At the r²SCAN+D4 level, LuTeH (P-6m2) (remark: doubtful) shows a mean electron mass of 0.29 electron masses.

According to mBEEF, Ca₄ClIP₂ (R-3m, no. 166) has a mean electron mass of 0.53 electron masses.

At the vdW-DF3-opt2 level, Cs2Pb2STe2 (C2/m) shows a mean electron mass of 0.56 electron masses.

At the PBEsol level, Ba₄CuNaO₆ (C2/m, no. 12) (remark: doubtful) shows a mean electron mass of 3.98 electron masses.